First-principles data

HSE06 predicts that O1 Pd1 Rb2 Se1 (space group Imm2) ([010], [001] shear strain component = +1.8%) has a mean distance to the nearest neighbour of 2.488 Å, a shortest distance from Pd to its first shell of neighbours of 2.169 Å and a longest distance from Pd to its first shell of neighbours of 2.403 Å.
HSE06 predicts that Au1 O3 Ta1 (space group R3̄c) (keeping the AgTaO₃ lattice) has a mean distance to the nearest neighbour of 2.081 Å and a mean distance from the Au site to its 3 nearest neighbours of 2.423 Å.
r2SCAN predicts that K2AsBr5 (space group C2) (on the lattice of K2SbBr5) has a mean distance to the nearest neighbour of 2.756 Å and a mean distance from the As site to its 5 nearest neighbours of 2.613 Å.
r2SCAN predicts that C49 hafnium digermanide (+1.5% equibiaxial strain in (001), other strain components zero) has a mean distance to the nearest neighbour of 2.690 Å, a shortest distance from Hf to its first shell of neighbours of 2.784 Å and a longest distance from Hf to its first shell of neighbours of 3.181 Å.
HSE06 predicts that 2H-zinc(II) sulfide ([11̄00], [0001] shear strain component = +6.75%) has a mean distance to the nearest neighbour of 2.340 Å, a shortest distance from S to its first shell of neighbours of 2.339 Å and a longest distance from S to its first shell of neighbours of 2.365 Å.
HSE06 gives PbZn3SSe3 (space group P3m1) (on the lattice of CdZn3SSe3) a mean distance to the nearest neighbour of 2.431 Å and a mean distance from the Pb site to its 4 nearest neighbours of 2.840 Å.
r2SCAN predicts that SrHfN2 (space group P4/nmm) (on the lattice of SrTiN2) has a mean distance to the nearest neighbour of 2.074 Å and a mean distance from the Hf site to its 5 nearest neighbours of 2.049 Å.
r2SCAN gives Ag1 In1 Ir1 Zr1 (space group F4̄3m) (keeping the ZrIrCuIn lattice) a mean distance to the nearest neighbour of 2.802 Å and a mean distance from the Ag site to its 8 nearest neighbours of 2.802 Å.
r2SCAN gives Mg1 Mo1 O6 Ra1 Sr1 (space group F4̄3m) (keeping the BaSrMgMoO₆ lattice) a mean distance to the nearest neighbour of 2.118 Å and a mean distance from the Ra site to its 12 nearest neighbours of 2.830 Å.
r2SCAN predicts that Ga1 Ir1 Rh1 Zn1 (space group F4̄3m) (+3% equibiaxial strain in (110), other strain components zero) has a mean distance to the nearest neighbour of 2.621 Å, a shortest distance from Ga to its first shell of neighbours of 2.618 Å and a longest distance from Ga to its first shell of neighbours of 2.679 Å.
PBEsol predicts that Au1 Pt5 (space group P6̄2m) (keeping the Pt₅Cu lattice) has a mean distance to the nearest neighbour of 2.708 Å and a mean distance from the Au site to its 12 nearest neighbours of 2.751 Å.
r2SCAN+D3(BJ) gives titanium(IV) sulfide (space group R3m) (keeping the TiSe₂ lattice) a mean distance to the nearest neighbour of 2.488 Å and a mean distance from the S site to its 3 nearest neighbours of 2.489 Å.
r2SCAN predicts that Cd1 Mg1 Sc2 (space group Fm3̄m) (keeping the MgSc₂In lattice) has a mean distance to the nearest neighbour of 3.073 Å and a mean distance from the Cd site to its 8 nearest neighbours of 3.073 Å.
r2SCAN predicts that Hf1 Mg1 N2 (space group R3̄m) (keeping the MgTiN₂ lattice) has a mean distance to the nearest neighbour of 2.132 Å and a mean distance from the Hf site to its 6 nearest neighbours of 2.125 Å.
r2SCAN gives rock-salt zirconium mononitride (space group Fm3̄m) (+1.6% equibiaxial strain in (110), other strain components zero) a mean distance to the nearest neighbour of 2.312 Å, a shortest distance from N to its first shell of neighbours of 2.312 Å and a longest distance from N to its first shell of neighbours of 2.330 Å.
r2SCAN predicts that zinc silicon nitride (space group R3m) ([11̄00], [0001] shear strain component = +4.5%) has a mean distance to the nearest neighbour of 1.772 Å, a shortest distance from Zn to its first shell of neighbours of 1.932 Å and a longest distance from Zn to its first shell of neighbours of 2.112 Å.
r2SCAN predicts that Sr2Ag2AsPO8 (space group Amm2) (+2% uniaxial strain along [010], other dimensions held) has a mean distance to the nearest neighbour of 1.846 Å, a shortest distance from Ag to its first shell of neighbours of 2.301 Å and a longest distance from Ag to its first shell of neighbours of 2.563 Å.
r2SCAN gives zinc metagermanate (space group R32) (keeping the ZnSnO₃ lattice) a mean distance to the nearest neighbour of 1.963 Å and a mean distance from the Ge site to its 6 nearest neighbours of 1.990 Å.
r2SCAN predicts that Ti2 W1 (space group I4/mmm) (+3% equibiaxial strain in (001), other strain components zero) has a mean distance to the nearest neighbour of 2.754 Å, a shortest distance from Ti to its first shell of neighbours of 2.754 Å and a longest distance from Ti to its first shell of neighbours of 3.344 Å.
r2SCAN gives Co1 Ta3 W2 (space group P4/mmm) (keeping the Ta₃W₂Mo lattice) a mean distance to the nearest neighbour of 2.777 Å and a mean distance from the Co site to its 8 nearest neighbours of 2.749 Å.
r2SCAN predicts that Hg1 Mg2 Se5 Zn2 (space group R3m) (keeping the Mg₂HgZn₂S₅ lattice) has a mean distance to the nearest neighbour of 2.404 Å and a mean distance from the Se site to its 4 nearest neighbours of 2.431 Å.
r2SCAN predicts that Au4 Li1 Y1 (space group R3m) (keeping the YPdAu₄ lattice) has a mean distance to the nearest neighbour of 2.837 Å and a mean distance from the Li site to its 6 nearest neighbours of 2.720 Å.
r2SCAN predicts that C1 Ta1 Zr1 (space group P3m1) (keeping the HfZrC lattice) has a mean distance to the nearest neighbour of 2.277 Å and a mean distance from the Ta site to its 3 nearest neighbours of 2.229 Å.
r2SCAN predicts that Al1 Cd4 In1 Si2 Sr2 (space group C2) (keeping the Sr₂Zn₄AlInSi₂ lattice) has a mean distance to the nearest neighbour of 2.655 Å and a mean distance from the Cd site to its first shell of neighbours of 2.648 Å.